crystal; symmetry; system; theory; remark; result; measured
Y3Sc2InN6; Cm; +3% shear strain between [100] and [010]; DFT (PBEsol); -; computed band gap 0.60 eV; -
Ag4TeO5; P-1; +1% biaxial strain in the (010) plane; DFT (PBEsol); -; volume 14.0 Å³/atom; -
NbRuMo2; Fm-3m; -; DFT (PBEsol); without LO-TO splitting; top optical phonon 211 cm-1; -
Al2TeSe; R3m; -; DFT-LDA; -; lowest optical phonon at the zone centre (negative if imaginary) 55.63 cm⁻¹; -
hexagonal WC; P-6m2; -; DFT (PBEsol); -; "density 15.79 g/cm³; mean distance to the nearest neighbour 2.192 Å; lattice constant a 2.899 Å; lattice constant c 2.829 Å; mean distance from the W site to its 6 nearest neighbours 2.192 Å"; density = 15.8 g/cm³ (hexagonal, X-ray density), a = 2.906, c = 2.837 Å (WC type)
HfZrO4 (hafnium zirconate); P2_1/m; -1% biaxial strain in the (001) plane; DFT (PBEsol); -; "lattice constant a 5.102 Å; lattice constant b 3.535 Å; lattice constant c 7.194 Å; density 8.543 g/cm³; mean distance to the nearest neighbour 2.065 Å; shortest distance from Hf to its first shell of neighbours 2.055 Å"; -
HfGeSi2O8; P3m1; -; DFT (PBEsol); -; mean electron mass 0.64 m_e; -
CaCdO2; P4/mmm; +2.4% biaxial strain in the (001) plane; PET-OMAD-S (machine-learned potential); -; "energy relative to the unstrained cell 10.29 meV/atom; mean in-plane stress, positive in tension 4.905 GPa"; -
InGa2N2As; Cm; -; r²SCAN+D3(BJ); doubtful: it includes the strain energy of another functional's geometry; energy of formation -0.30 eV/atom; -
galena (PbS); Fm-3m; -; HSE06 hybrid DFT; -; computed band gap 0.88 eV; band gap = 0.42 eV (NaCl type, 300 K, direct)
MoReSe4; P-6m2; -; DFT (PBE); doubtful: it includes the strain energy of another functional's geometry; energy of formation -0.32 eV/atom; -
BaMg2Bi2; P-3m1; -; DFT (PBEsol); -; bulk modulus 35 GPa; -